Computed values

crystal	space group	theory	nearest neighbours (Mg–Sn) [Å]	nearest neighbours (Sr–Sn) [Å]
tetragonal SrMgSn2	P4/mmm	DFT-r2SCAN	3.36	3.36